Si: the Si(001) surface with 1 F, 1 Si and 1 H added, structure 9815a5 | PBEsol | relative energy (starting structure = 0): -0.29 eV
Al2O3: the α-Al2O3(0001) surface with 1 F, 1 O and 1 H added, structure 5e53ae | PBEsol | relative energy (starting structure = 0): -0.74 eV
HfO2: monoclinic HfO2 with 1 O and 1 H added, in charge state +1, structure 4c4e33 | PBEsol | relative energy (starting structure = 0): -0.14 eV
SiC: 4H-SiC with 4 C and 1 H added, structure 6191be | PBEsol | relative energy (starting structure = 0): -6.71 eV
SiO2: α-quartz with 2 F and 2 H added, and 1 O removed, in charge state +2, structure 6d2d38 | PBEsol | relative energy (starting structure = 0): -1.20 eV